Ba3O9Pb2Sc in P-3m1, neutral V_Ba (site 2 of 2), 30-atom simulation cell by r2SCAN → density of states within about 0.4 eV of the Fermi level 0.852 states/eV per atom
Rb4Au2O in C2/m, (010) surface, 6.5 Å film by HSE06 → mean distance to the nearest neighbour 2.731 Å, distance between the film's outermost nuclei 5.272 Å, shortest distance between two atoms 2.530 Å
As2LiO7Sc in C2, neutral H_i, 33-atom simulation cell by PBEsol → net spin moment of the cell 1 μB, largest spin moment on one atom 0.142 μB
(100)-oriented FeNiPt surface in C2, 8.5 Å thick film by HSE06 → density of states within about 0.2 eV of the Fermi level 0.296 states/eV per atom, spin polarisation near the Fermi level -21.78 %, largest spin moment on one atom 3.551 μB
(010)-oriented In2MgRh3 surface in Cmmm, 6.7 Å thick film by LDA → density of states within about 0.2 eV of the Fermi level 0.610 states/eV per atom
(100)-oriented AlAs2In2N surface in I-4m2, 5.9 Å thick film by HSEsol → electron affinity 4.5 eV
(010)-oriented monoclinic CoLa2MnO6 surface, 5.4 Å thick film by HSE06 → mean distance to the nearest neighbour 1.960 Å, distance between the film's outermost nuclei 4.612 Å, shortest distance between two atoms 1.798 Å
PbO2 in Pnma by WC (remark: doubtful: the average over energy may be far from the value at the Fermi level itself, and can even change the other way) → density of states within about 0.4 eV of the Fermi level 0.564 states/eV per atom
(010)-oriented Mo4TaTi surface in Cmmm, 14.3 Å thick film by PBEsol → work function 4.1 eV
BrClI4Zr2 in Pm by HSE06+D3 → energy of mixing from ZrI2Cl and ZrI2Br in the Amm2 structure 0.230 meV/atom
LaAlTa2O8 in P2 by PBEsol (remark: doubtful) → mean electron mass 3.09 electron masses
Mn2Pb3Sn in Fmm2 by MACE-MPA-0 (machine-learned potential) → shear modulus (Hill average) 19.80 GPa, Young's modulus (Hill average) 52.06 GPa, highest zone-centre vibration of the computed cell 120.6 cm⁻¹, energy of mixing from MnSn2 and MnPb2 in the I4/mcm structure 16.84 meV/atom, Poisson's ratio (Hill average) 0.315, longitudinal speed of sound in a polycrystal 2.710 km/s
Ge2PdSrZn in I-4m2 by r2SCAN → density of states within about 0.2 eV of the Fermi level 0.320 states/eV per atom
(110)-oriented Ag3RbTe2 surface in C2/m, 13.0 Å thick film by TM (remark: doubtful: it includes the strain energy of another functional's geometry) → surface energy 0.4 J/m²
(001)-oriented Nb2Si6Ta surface in C222, 19.7 Å thick film by MS-B86bl → work function 4.0 eV
PPd8Si2 in C2/m by PET-OMat-S (machine-learned potential) → energy of formation -0.6 eV per atom